{"formula": "PtOsO4", "sg": "Cmmm, No. 65", "xc": "PBE", "density of electronic states g(E) within roughly 0.4 eV on either side of the Fermi level [states/eV per atom]": 0.520}
{"formula": "WNbS4", "sg": "P-6m2, No. 187", "case": "neutral W vacancy (V_W), 24-site supercell", "xc": "r2SCAN", "density of electronic states g(E) within roughly 0.4 eV on either side of the Fermi level [states/eV per atom]": 0.653}
{"formula": "AuCu2AsSe2S2", "sg": "Cmm2", "xc": "LDA", "density of electronic states g(E) within roughly 0.4 eV on either side of the Fermi level [states/eV per atom]": 0.548}
{"formula": "ordered WGe0.5Si1.5", "sg": "Cmmm, No. 65", "case": "neutral Ge antisite on the Si site (Ge_Si) (next to 1 Ge, 4 Si and 5 W), 24-site supercell", "xc": "PBE", "density of electronic states g(E) within roughly 0.4 eV on either side of the Fermi level [states/eV per atom]": 0.173}
{"formula": "TaScSe2Te2", "sg": "P3m1, No. 156", "xc": "r2SCAN+rVV10", "density of electronic states g(E) within roughly 0.4 eV on either side of the Fermi level [states/eV per atom]": 0.498}
{"formula": "Ag2Mg3Li3", "sg": "Amm2, No. 38", "xc": "PBEsol", "density of electronic states g(E) within roughly 0.4 eV on either side of the Fermi level [states/eV per atom]": 0.354}
{"formula": "CoNi3Si8", "sg": "Pmmm", "case": "neutral Ni vacancy (site 1 of 2), 24-atom cell", "xc": "r2SCAN", "density of electronic states g(E) within roughly 0.4 eV on either side of the Fermi level [states/eV per atom]": 0.225}
{"formula": "NbW3", "sg": "Fm-3m", "xc": "PBE", "density of electronic states g(E) within roughly 0.4 eV on either side of the Fermi level [states/eV per atom]": 0.415, "G_VRH [GPa]": 118.9, "Hill Young's modulus EH [GPa]": 311.1, "highest zone-center phonon frequency of the computed cell [1/cm]": 239.8, "directionally averaged bare plasma frequency [eV]": 7.170, "orientationally averaged ρλ figure of merit [10⁻¹⁶ Ω m²]": 8.641}